Computed values

An O atom (bonded to 1 In and 2 Ga; 3.68 Å from the defect) at interstitial H (charge -1; as H on metal; nearest metals Ga at 1.6 Å, Ga at 1.8 Å, Ga at 2.6 Å, Zn at 2.7 Å and Zn at 3.4 Å) in InGaZnO4 (amorphous, low density, 5.24 g/cm³) was studied in HSE06 on r2SCAN geometries (remark: such values missed their lab check; a learned potential made the glass; usually not the lowest form at this charge), where its ¹⁷O quadrupolar coupling constant C_Q equals 3.29 MHz.